{"formula": "ZrSe", "sg": "P-6m2, hexagonal", "case": "on the lattice of ZrTe", "xc": "r²SCAN", "avg. NN distance rNN [angstrom]": 2.928, "⟨d⟩ from the Se site to its 6 NNs [angstrom]": 2.928}
{"formula": "MgLuAlO4", "sg": "Imma, orthorhombic", "case": "+2% uniaxial strain along [010], other dimensions held", "xc": "r²SCAN", "avg. NN distance rNN [angstrom]": 1.994, "smallest first-neighbour distance of aluminum [angstrom]": 1.930, "longest Al bond length in the first coordination shell [angstrom]": 2.016}
{"formula": "NbAu3", "sg": "P4/nmm, tetragonal", "case": "on the lattice of VAu3", "xc": "r²SCAN", "avg. NN distance rNN [angstrom]": 2.762, "⟨d⟩ from the Nb site to its 9 NNs [angstrom]": 2.879}
{"formula": "Rb2PtSe2", "sg": "Immm, orthorhombic", "case": "+3.6% biaxial strain in the (100) plane, other dimensions held", "xc": "r²SCAN", "avg. NN distance rNN [angstrom]": 2.930, "smallest first-neighbour distance of platinum [angstrom]": 2.506, "longest Pt bond length in the first coordination shell [angstrom]": 2.506}
{"formula": "CdTi2Mo", "sg": "P4/mmm", "case": "on the lattice of MgTi2Mo", "xc": "GGA-PBEsol", "avg. NN distance rNN [angstrom]": 2.755, "⟨d⟩ from the Cd site to its 14 NNs [angstrom]": 3.097}
{"formula": "LiScSn2O6", "sg": "R3, rhombohedral", "case": "+2.4% uniaxial strain along [0001], other dimensions held", "xc": "HSE", "avg. NN distance rNN [angstrom]": 2.047, "smallest first-neighbour distance of lithium [angstrom]": 2.058, "longest Li bond length in the first coordination shell [angstrom]": 2.058}
{"formula": "Rb4AuCl3", "sg": "Cmmm", "case": "on the lattice of Rb4AuBr3", "xc": "r²SCAN", "avg. NN distance rNN [angstrom]": 3.435, "⟨d⟩ from the Cl site to its 6 NNs [angstrom]": 3.447}
{"formula": "AgCu", "sg": "R-3m", "case": "on the lattice of PtCu", "xc": "r²SCAN", "avg. NN distance rNN [angstrom]": 2.646, "⟨d⟩ from the Ag site to its 12 NNs [angstrom]": 2.681}
{"formula": "Ag2ZnPbSe4", "sg": "I-4, tetragonal", "case": "on the lattice of Ag2ZnPbS4", "xc": "r²SCAN", "avg. NN distance rNN [angstrom]": 2.421, "⟨d⟩ from the Se site to its 4 NNs [angstrom]": 2.493}
{"formula": "CdHg2Zn2S5", "sg": "Imm2", "case": "on the lattice of CdHg2Zn2Se5", "xc": "r²SCAN", "avg. NN distance rNN [angstrom]": 2.564, "⟨d⟩ from the S site to its 4 NNs [angstrom]": 2.586}
{"formula": "HgSnN2", "sg": "I-42d, tetragonal", "case": "on the lattice of CdSnN2", "xc": "r²SCAN", "avg. NN distance rNN [angstrom]": 2.110, "⟨d⟩ from the Hg site to its 4 NNs [angstrom]": 2.294}
{"formula": "PbGe", "sg": "P6_3mc, hexagonal", "case": "on the lattice of SnGe", "xc": "r²SCAN", "avg. NN distance rNN [angstrom]": 2.648, "⟨d⟩ from the Pb site to its 4 NNs [angstrom]": 2.653}
{"formula": "Ba2CdF6", "sg": "P-3m1, trigonal", "case": "on the lattice of Ba2MgF6", "xc": "r²SCAN", "avg. NN distance rNN [angstrom]": 2.257, "⟨d⟩ from the Cd site to its 6 NNs [angstrom]": 2.150}
{"formula": "AgCuAl2", "sg": "Cmme, orthorhombic", "case": "on the lattice of IrCuAl2", "xc": "r²SCAN", "avg. NN distance rNN [angstrom]": 2.525, "⟨d⟩ from the Ag site to its 14 NNs [angstrom]": 2.785}
{"formula": "BaInSi2Ge", "sg": "Imm2, orthorhombic", "case": "on the lattice of BaInGa2Ge", "xc": "r²SCAN", "avg. NN distance rNN [angstrom]": 2.842, "mean radius of the first coordination shell around the silicon site [angstrom]": 2.702}
{"formula": "FeNbO4", "sg": "Pnc2, orthorhombic", "case": "on the lattice of ScNbO4", "xc": "HSE", "avg. NN distance rNN [angstrom]": 1.936, "⟨d⟩ from the Fe site to its 6 NNs [angstrom]": 2.078}
{"formula": "TiRhSb", "sg": "F-43m", "case": "on the lattice of TiRhBi", "xc": "r²SCAN", "avg. NN distance rNN [angstrom]": 2.701, "⟨d⟩ from the Sb site to its 4 NNs [angstrom]": 2.701}
{"formula": "Zr4CN3", "sg": "R-3m, rhombohedral", "case": "+4.5% shear strain between [0001] and [1-100]", "xc": "r²SCAN", "avg. NN distance rNN [angstrom]": 2.277, "smallest first-neighbour distance of carbon [angstrom]": 2.288, "longest C bond length in the first coordination shell [angstrom]": 2.334}
{"formula": "AcF2I", "sg": "P-3m1, trigonal", "case": "-2.4% uniaxial strain along [1-100], other dimensions held", "xc": "r2SCAN+D3(BJ)", "avg. NN distance rNN [angstrom]": 2.718, "smallest first-neighbour distance of iodine [angstrom]": 3.398, "longest I bond length in the first coordination shell [angstrom]": 3.586}
{"formula": "Cd2SnPbGe2P2As2", "sg": "P1, triclinic", "case": "+1.6% biaxial strain in the (100) plane, other dimensions held", "xc": "r²SCAN", "avg. NN distance rNN [angstrom]": 2.544, "smallest first-neighbour distance of phosphorus [angstrom]": 2.433, "longest P bond length in the first coordination shell [angstrom]": 2.737}
{"formula": "Zr3VC4", "sg": "Cmmm", "case": "on the lattice of Zr3TaC4", "xc": "r²SCAN", "avg. NN distance rNN [angstrom]": 2.286, "⟨d⟩ from the V site to its 6 NNs [angstrom]": 2.251}
{"formula": "Cu7Al", "sg": "Fm-3m, cubic", "case": "on the lattice of Rh7Al", "xc": "r²SCAN", "avg. NN distance rNN [angstrom]": 2.683, "⟨d⟩ from the Cu site to its 12 NNs [angstrom]": 2.683}
{"formula": "ZrPd2Zn3", "sg": "P4mm, tetragonal", "case": "on the lattice of TiPd2Zn3", "xc": "r²SCAN", "avg. NN distance rNN [angstrom]": 2.635, "⟨d⟩ from the Zr site to its 14 NNs [angstrom]": 2.940}
{"formula": "HgMoO4", "sg": "C2/c", "case": "+2.4% uniaxial strain along [100], other dimensions held", "xc": "r²SCAN", "avg. NN distance rNN [angstrom]": 1.855, "smallest first-neighbour distance of oxygen [angstrom]": 1.722, "longest O bond length in the first coordination shell [angstrom]": 2.435}
{"formula": "NiAu4Ag", "sg": "P4/mmm, tetragonal", "case": "+4.5% shear strain between [100] and [001]", "xc": "r²SCAN", "avg. NN distance rNN [angstrom]": 2.730, "smallest first-neighbour distance of nickel [angstrom]": 2.611, "longest Ni bond length in the first coordination shell [angstrom]": 2.904}
{"formula": "Mg2ZnN2", "sg": "I4/mmm", "case": "+2% uniaxial strain along [100], other dimensions held", "xc": "r²SCAN", "avg. NN distance rNN [angstrom]": 1.959, "smallest first-neighbour distance of zinc [angstrom]": 1.835, "longest Zn bond length in the first coordination shell [angstrom]": 1.835}
{"formula": "Al5P2AsBi2", "sg": "I-4m2", "case": "on the lattice of Al5P2AsSb2", "xc": "HSE", "avg. NN distance rNN [angstrom]": 2.482, "⟨d⟩ from the Bi site to its 4 NNs [angstrom]": 2.645}
{"formula": "Zr4NiCu", "sg": "Cmmm, orthorhombic", "case": "on the lattice of Zr4PdCu", "xc": "r²SCAN", "avg. NN distance rNN [angstrom]": 2.866, "⟨d⟩ from the Ni site to its 12 NNs [angstrom]": 2.989}
{"formula": "CdZn2O3", "sg": "P6_3mc, hexagonal", "case": "on the lattice of MgZn2O3", "xc": "r²SCAN", "avg. NN distance rNN [angstrom]": 1.932, "⟨d⟩ from the Cd site to its 4 NNs [angstrom]": 2.091}
{"formula": "Hg2Pb2AsP2Sb", "sg": "C2, monoclinic", "case": "on the lattice of Cd2Pb2AsP2Sb", "xc": "r²SCAN", "avg. NN distance rNN [angstrom]": 2.634, "⟨d⟩ from the Hg site to its 4 NNs [angstrom]": 2.653}
{"formula": "Lu4Ir2AgAuC2", "sg": "I4/mmm, tetragonal", "case": "+1.12% shear strain between [100] and [001]", "xc": "r²SCAN", "avg. NN distance rNN [angstrom]": 2.353, "smallest first-neighbour distance of silver [angstrom]": 3.080, "longest Ag bond length in the first coordination shell [angstrom]": 3.428}
{"formula": "Cu2AuIn2", "sg": "P3m1, trigonal", "case": "on the lattice of Ni2AuIn2", "xc": "r²SCAN", "avg. NN distance rNN [angstrom]": 2.564, "⟨d⟩ from the Cu site to its 11 NNs [angstrom]": 2.719}